Simulation summary

Within r2SCAN with HSE06 band edges, Ir on Te's site in α-TeO2 in P41212 (remark: such peaks were too low in GaN) is found to have a peak emission energy Eem for electron capture at charge 0 (if radiative) of 1.44 eV.